{"compound": "silicon dangling bond (three carbon neighbors) with added chlorine near the interface between SiO2 and the polar faces of 4H-SiC (model 2)", "system": "depth 0.8 Å in the 4H-SiC, SiO2 on Si-face (0001), interface 1", "method": "hybrid DFT (HSE06)", "remark": "one site in one model; shallow levels aren't counted; a lower structure may be missing", "stable charge across the gap of 4H-SiC [e]": 0.00}